First-principles data

Calculations on iron substituting for hafnium (Fe_{Hf}) in baddeleyite-type HfO2 (charge -1, spin 5/2, about C1 symmetry, nucleus: O with 1 Fe at 1.97 Å and 2 Hf at 2.05 to 2.11 Å, 1.97 Å from the atom with the most spin) with HSE yield an integrated p spin density inside the atomic PAW sphere of 0.110 electrons.
With HSE, we obtain for As on Si's site next to interstitial F in α-quartz SiO2 [P3221] (charge +1, spin 1/2, about C1 symmetry, nucleus: O with 2 Si at 1.60 to 1.62 Å, 4.06 Å from the atom with the most spin) an integrated p spin density inside the atomic PAW sphere of 0.017 electrons.
Calculations on an oxygen–boron defect pair (O_{N}–B_{Si}) in beta-Si3N4 (charge -1, spin 1/2, on the N site with 3 Si at a mean 1.74 Å, about C1 symmetry, nucleus: N with 1 B at 1.54 Å and 2 Si at 1.70 to 1.71 Å, 1.54 Å from the atom with the most spin) with HSE (remark: this charge is never the stable one) yield an integrated p spin density inside the atomic PAW sphere of 0.006 electrons.